{"formula": "ZnTe", "sg": "F-43m, No. 216", "case": "under (111)[-1-12] shear, all other stress components relaxed", "xc": "RPBE", "remark": "not checked against measurements", "engineering shear strain γm corresponding to the stress maximum [%]": 28}
{"formula": "PtSi", "sg": "Pnma, No. 62", "case": "MnP structure with b < a < c, sheared on the (010) plane in the [001] direction, remaining stresses relaxed to zero", "xc": "RPBE", "remark": "not checked against measurements; in r2SCAN the structure is unstable, or nearly so, even before it's strained; earlier instabilities weren't tested", "engineering shear strain γm corresponding to the stress maximum [%]": 15.8}
{"formula": "CoAl", "sg": "Pm-3m", "case": "in shear on (123) along [-1-11], other stresses relaxed", "xc": "RPBE", "remark": "not checked against measurements", "engineering shear strain γm corresponding to the stress maximum [%]": 35}
{"formula": "Si3N4", "sg": "P31c, No. 159", "case": "α-Si3N4-type, shear plane (0001), shear direction [-12-10], stress-free in all other components", "xc": "RPBE", "remark": "not checked against measurements; the indices depend on the axes' setting, which may be turned 180° about c from the usual one; the crystal gives way abruptly", "engineering shear strain γm corresponding to the stress maximum [%]": 31.5}
{"formula": "AlN", "sg": "F-43m", "case": "in shear on (111) along [-1-12], other stresses relaxed", "xc": "r²SCAN", "remark": "not checked against measurements; in r2SCAN an instability sets in before the peak", "engineering shear strain γm corresponding to the stress maximum [%]": 35}
{"formula": "NaCl", "sg": "Fm-3m, No. 225", "case": "under (111)[11-2] shear, all other stress components relaxed", "xc": "r²SCAN", "remark": "not checked against measurements; in r2SCAN an instability sets in before the peak", "engineering shear strain γm corresponding to the stress maximum [%]": 42}
{"formula": "W5Si3", "sg": "I4/mcm, No. 140", "case": "W5Si3 structure, sheared on the (010) plane in the [001] direction, all other stresses zero", "xc": "r²SCAN", "remark": "not checked against measurements", "engineering shear strain γm corresponding to the stress maximum [%]": 22.6}
{"formula": "TaSi2", "sg": "P6222, No. 180", "case": "C40 structure, (11-20)[0001] shear, all other stress components relaxed", "xc": "RPBE", "remark": "not checked against measurements", "engineering shear strain γm corresponding to the stress maximum [%]": 19.2}
{"formula": "Ru", "sg": "P63/mmc, No. 194", "case": "under (11-22)[-1-123] shear, all other stress components relaxed", "xc": "RPBE", "remark": "not checked against measurements; in r2SCAN an instability sets in before the peak", "engineering shear strain γm corresponding to the stress maximum [%]": 15.1}
{"formula": "MoS2", "sg": "P63/mmc, No. 194", "case": "2H, relaxed (pure) shear in the (0001)[1-100] system", "xc": "optB88-vdW", "remark": "not checked against measurements", "engineering shear strain γm corresponding to the stress maximum [%]": 5.2}
{"formula": "Ti2AlC", "sg": "P63/mmc", "case": "MAX-phase structure, in shear on (0001) along [1-100], other stresses relaxed", "xc": "PBEsol", "remark": "not checked against measurements", "engineering shear strain γm corresponding to the stress maximum [%]": 11.1}
{"formula": "NbSi2", "sg": "P6222, No. 180", "case": "C40 structure, (11-20)[0001] shear, all other stress components relaxed", "xc": "PBEsol", "remark": "not checked against measurements; in r2SCAN an instability sets in before the peak", "engineering shear strain γm corresponding to the stress maximum [%]": 21}
{"formula": "LiF", "sg": "Fm-3m, No. 225", "case": "under (110)[1-10] shear, all other stress components relaxed", "xc": "r²SCAN", "remark": "not checked against measurements; in r2SCAN an instability sets in before the peak", "engineering shear strain γm corresponding to the stress maximum [%]": 28}
{"formula": "VSi2", "sg": "P6222, No. 180", "case": "C40 structure, (0001)[01-10] shear, all other stress components relaxed", "xc": "PBEsol", "remark": "not checked against measurements", "engineering shear strain γm corresponding to the stress maximum [%]": 21}
{"formula": "Pt", "sg": "Fm-3m, No. 225", "case": "under (110)[1-10] shear, all other stress components relaxed", "xc": "PBEsol", "remark": "not checked against measurements; sensitive to the electronic smearing; in r2SCAN an instability sets in before the peak", "engineering shear strain γm corresponding to the stress maximum [%]": 21}
{"formula": "PdSi", "sg": "Pnma, No. 62", "case": "MnP structure with b < a < c, sheared on the (101) plane in the [010] direction, remaining stresses relaxed to zero", "xc": "PBEsol", "remark": "not checked against measurements", "engineering shear strain γm corresponding to the stress maximum [%]": 15.8}